Computed values

the relaxation of a second structure type (r2SCAN) predicts that CaNaSb [No. 62] has a theoretical functional's gap in the ZrBeSi-type form of 0.42 eV.
the relaxation of a second structure type (r2SCAN) predicts that AgScSn [No. 216] has a theoretical functional's gap in the ZrBeSi-type form of 0.00 eV.